1. amorphous InGaZnO4 with 6.9 OH/nm², band of the O-H stretch of hydrogen-bonded OH bonded to Al and In (one mode per cell) at the reacting site before the step O-AlCl2* + H2O → O-AlCl(OH)* + HCl (earlier: AlCl3 monomer binds at O-H and loses Cl as HCl), cell area 1.2 nm²: rev-vdW-DF2 (remark: one small patch, and a learned potential made the glass) average length of the stretching bonds 1.012 Å
2. Q³ α-cristobalite SiO2(101) surface (4.9 SiOH nm⁻²), band of the symmetric C-H stretch of CH3 bonded to C (one mode per cell) at the reacting site after the step Hf-O-H* + ZnEt2 → Hf-O-ZnEt* + C2H6 (earlier: HfCl4 binds at O-H and loses Cl as HCl, then H2O replaces the grafted group's Cl with OH, releasing HCl (three times)), cell area 1.6 nm²: PBEsol (remark: another conformer than in r2SCAN+rVV10; the product may have lower forms) average length of the stretching bonds 1.105 Å
3. clean Si(111) 2×2 adatom reconstruction, band of the symmetric Si-Cl stretch of Cl bonded to Si (mixed with the Si-Si stretch of SiH bonded to two Cl and Si; one mode per cell) at the reacting site after the step SiH2Cl2(g) → SiHCl2* + H* (at an adatom and the nearest rest atom (bare Si and bare Si)), cell area 1.5 nm²: PBEsol (remark: the product may have lower forms) average length of the stretching bonds 2.061 Å
4. (-111) facet of monoclinic HfO2 hydroxylated to 2.3 terminal and 2.3 bridging OH sites per nm², band of the O-H stretch of hydrogen-bonded OH bonded to Hf and In (one mode per cell) at the reacting site after the step O-H* + InMe3 → O-InMe2* + CH4, cell area 1.3 nm²: PBEsol (remark: another conformer than in r2SCAN+rVV10; the product may have lower forms) average length of the stretching bonds 0.980 Å